Calculated properties

The reaction Cl* + H* → HCl(g) (recombinative desorption) with one atom from each of two neighbouring top atoms that aren't dimerised (GeH-Cl and GeH-H) on otherwise H-covered Si(001)-2×1, with its top three layers of Ge (cell cross-section 2.36 nm² parallel to the surface) was studied in r2SCAN+rVV10, where its ΔZPE‡ equals -0.13 eV and its ΔZPE of reaction (to separated products) equals -0.06 eV.
Within r2SCAN+rVV10, the etch step Cl(g) → Cl (on the site's own Si), with the surface's Si-Si (the named bond) parted (the first reaction of Cl• near the Si-Si back bond of (*Si)2SiCl2; once the site has reacted with 1 HCl) on Si(111) with one H bonded to every outermost Si atom (simulation cell with a 1.15 nm² cross-section parallel to the surface) (remark: a structure isn't fully relaxed; its electronic state is in doubt; the etchant has already bound at the start; the saddle may be that of another motion) is found to have a ZPE correction to the activation energy (from the start of the reaction path) of -0.02 eV.
The etch step (*Ge)2(*GeH)Ge(SH) + HF(g) + HF(g) → (*Ge)2(*GeH)GeF + HF(g) + H2S(g) (HF replacing SH, with a second HF as the proton's relay) on SH/H-terminated Ge(100)-(2×1), one SH and one H per dimer, with the SH groups all on one side of the row (at a site where one Ge atom starts bonded to S at 2.26, Ge at 2.45, Ge at 2.46, Ge at 2.50 Å, 1.28 nm² cell) was studied in r2SCAN+rVV10, where its ZPE(TS) − ZPE(adsorbed state) equals -0.05 eV, its zero-point energy correction to the transition-state energy, relative to the separated reactants equals 0.10 eV, its ZPE correction to the coadsorption energy of the two reactant molecules before reaction equals 0.15 eV and its zero-point vibrational energy correction to the overall reaction energy, separated reactants to separated products equals -0.05 eV.
Within r2SCAN+rVV10, the etch step (*CH2)(*O)2SiF + HCl(g) → (*CH2)(*O)SiClF + *OH (HCl breaking the Si-O back bond; CH2 in place of one of the site's O neighbours) on α-cristobalite SiO2(101) at a single-silanol coverage of 4.9 groups/nm² (computational cell spanning 1.63 nm² in the surface plane) is found to have a ΔE_ZPE, adsorbed reactant to TS of 0.06 eV, a ZPE correction to the transition-state energy relative to the separated reactants of 0.12 eV, a zero-point energy term in the adsorption energy of the pre-reaction complex of 0.06 eV and a ΔZPE of reaction, from isolated reactants to product of 0.14 eV.